Computed values

reaction MoHCp2* → MoH(Cp)* + (Cp)* on Mo(321) by optB88-vdW//rev-vdW-DF2 (remark: this method puts whole depositions too far uphill) => reaction energy E_rxn, non-interacting separate adsorbates -0.72 eV
MeC(NMe)2* + H2O* → MeC(NMe)(NHMe)* + OH* on Ru(10-15), HMe-amd: N,N'-dimethylacetamidine, Me-amd: N,N'-dimethylacetamidinate by r2SCAN+rVV10//rev-vdW-DF2 (remark: not checked against measurements) => reaction energy E_rxn, non-interacting separate adsorbates -0.41 eV